DFT results

According to r2SCAN+D3(BJ)-ATM+SOC, a two-dimensional (2D) nanosheet of Mo₄S₅Se₂Te (Pm) (1-layer-thick film) has a mean electron effective mass of 0.48 m_e.
According to r2SCAN, Cu₂AlGaTe₄ (C2) (remark: doubtful) has a mean electron effective mass of 0.23 m_e.
According to LDA, a two-dimensional (2D) nanosheet of MgSnSi₂O₆ (R3) (3L) has a mean electron effective mass of 1.28 m_e.
According to r2SCAN, SrPt4Sb4P2 (Cc) (remark: doubtful: the gap is so narrow that the bands may be inverted) has a mean electron effective mass of 0.26 m_e.